- CrZrCN (R3m), -1% biaxial strain in the (0001) plane: PBEsol (remark: not the ground state) mean atomic volume 10.3 Å3/atom